We ran r2SCAN+U on Ca5Co3Si4O16 (space group P-1) (remark: the magnetic order is undecided) and found that its net magnetic moment is 0.3 μB/atom.
When InAsO₄·H₂O (space group P1̄, triclinic) is calculated with DFT-r2SCAN, the net magnetic moment is 0.0 μB/atom.
We ran r2SCAN+rVV10 on Ra₂IrO₅ (space group Pnma, orthorhombic) and found that its net magnetic moment is 0.0 μB/atom.
When Ba₃Sc₂S₆ (space group I4/mmm, tetragonal) is calculated with DFT-r2SCAN, the net magnetic moment is 0.0 μB/atom.
We ran DFT-HSE06 on α-lanthanum metaborate and found that its net magnetic moment is 0.0 μB/atom.
We ran r2SCAN+rVV10 on chalcopyrite lithium gallium telluride and found that its net magnetic moment is 0.0 μB/atom.
When Cs₃MnH₅ (space group I4/mcm, tetragonal) is calculated with DFT-r2SCAN, the net magnetic moment is 0.0 μB/atom.
We ran r2SCAN+U on BaMnGaF₇ (space group C2/c, monoclinic) and found that its net magnetic moment is 0.0 μB/atom.
We ran DFT-r2SCAN on Cu₁₃Ga₂ (space group P1̄, triclinic) and found that its net magnetic moment is 0.0 μB/atom.
We ran DFT-r2SCAN on DyNiGa (space group Pnma, orthorhombic) (remark: 4f moments left out) and found that its net magnetic moment is 0.0 μB/atom.
We ran DFT-r2SCAN on Ba₃In₂O₅F₂ (space group I4/mmm, tetragonal) and found that its net magnetic moment is 0.0 μB/atom.
We ran r2SCAN+rVV10 on MgI₂·2H₂O (space group C2/m, monoclinic) and found that its net magnetic moment is 0.0 μB/atom.
When t-hafnium dioxide is calculated with DFT-r2SCAN, the net magnetic moment is 0.0 μB/atom.
When MgCo₄(TeO₃)₄Br₂ (space group C2/c, monoclinic) is calculated with r2SCAN+U+rVV10, the net magnetic moment is 0.0 μB/atom.
We ran DFT-r2SCAN on neodymium carbodiimide (space group C2/m, monoclinic) (remark: 4f moments left out) and found that its net magnetic moment is 0.0 μB/atom.
We ran r2SCAN+rVV10 on MgAl₂SiN₄ (space group Pmn2₁, orthorhombic) and found that its net magnetic moment is 0.0 μB/atom.